Calculated properties

Q: What does r2SCAN+rVV10 give for ordered SrTe0.5Se0.5 [R-3m, no. 166]?
A: The atomic volume is 33.6 Å³ per atom.

Q: What does HSE06 give for K5PS [P63/mmc, no. 194]?
A: The calculated band gap is 0.99 eV.

Q: What does r2SCAN+U+rVV10 give for α-dicesium molybdate [Pnma, no. 62]?
A: The calculated band gap is 5.09 eV.

Q: What does r²SCAN give for PtBe(2 0 1) [P213, no. 198]?
A: The workfunction is 5.04 eV.